{"compound": "Ba2CuSi2O7", "space_group": "#113", "system": "bismuth on the silicon site (Bi_Si), sublattice concentration 1/8", "method": "r2SCAN+D3(BJ)", "ΔE_sub [eV]": 8.04}
{"compound": "CsCrP2S7", "space_group": "#5", "system": "arsenic on the sulfur site (As_S) (site 1 of 4), sublattice concentration 1/28", "method": "LDA", "remark": "doubtful: it includes the strain energy of another functional's geometry", "ΔE_sub [eV]": 1.84}
{"compound": "Nb3B4", "space_group": "#12", "system": "titanium on the niobium site (Ti_Nb) (7-fold site), sublattice concentration 1/15", "method": "SevenNet-0 (machine-learned potential)", "ΔE_sub [eV]": -0.52}
{"compound": "Ca2Ni3ZnSi4", "space_group": "#21", "system": "platinum on the nickel site (Pt_Ni) (4-fold site), sublattice concentration 1/9", "method": "LDA", "remark": "doubtful: it includes the strain energy of another functional's geometry", "ΔE_sub [eV]": -0.94}
{"compound": "CsHf2Br9", "space_group": "#13", "system": "selenium on the bromine site (Se_Br) (site 2 of 5), sublattice concentration 1/36", "method": "HSE06", "ΔE_sub [eV]": 2.26}
{"compound": "ScMn6Sn6", "space_group": "P6/mmm", "system": "Sb substituting for Sn (site 3 of 3), 1 in 18", "method": "BEEF-vdW", "remark": "doubtful: it includes the strain energy of another functional's geometry", "ΔE_sub [eV]": -0.27}
{"compound": "β-Sr2SiO4", "space_group": "P21/c", "system": "Ag substituting for Sr (8-fold site), 1 in 8", "method": "SCAN+rVV10", "remark": "doubtful: it includes the strain energy of another functional's geometry", "ΔE_sub [eV]": 7.85}
{"compound": "Ba7In3O2", "space_group": "#10", "system": "lanthanum on the barium site (La_Ba) (site 3 of 4), sublattice concentration 1/14", "method": "vdW-DF-C09", "remark": "doubtful: it includes the strain energy of another functional's geometry", "ΔE_sub [eV]": -0.10}